{"compound": "aqueous [FeF2(OH)(H2O)3]", "system": "distorted octahedral, sextet", "method": "B3LYP-D4/C-PCM with no outer waters", "shortest Fe–F bond distance [angstrom]": 1.878, "largest iron–fluorine bond distance [angstrom]": 1.889, "Fe–OH bond length [angstrom]": 1.885, "shortest bond distance between iron and an aqua ligand [angstrom]": 2.203, "longest Fe–OH2 bond length [angstrom]": 2.225}
{"compound": "aqueous [FeF3(OH)]²⁻", "system": "distorted tetrahedral, quintet", "method": "B3LYP-D4/C-PCM with no outer waters", "shortest Fe–F bond distance [angstrom]": 1.976, "largest iron–fluorine bond distance [angstrom]": 1.984, "Fe–OH bond length [angstrom]": 1.985}